Calculated properties

crystal & space group & case & functional & remark & result \\
\hline
orthorhombic CrMoO$_{6}$ & Imma, #74 & 4.5 GPa & rev-vdW-DF2 & doubtful: the cell isn't fully relaxed & volume per atom 13.1 A^3/atom \\
rhombohedral CrSnO$_{3}$ & R3, #146 & - & r2SCAN & not the ground state; doubtful: it includes the strain energy of another functional's geometry & ΔH$_{f}$ -1.79 eV/atom \\